- BiTeCl in P63mc, orbitals: Bi Cl Te: r2SCAN+D4 monolayer CBM Te(p) fraction 11 %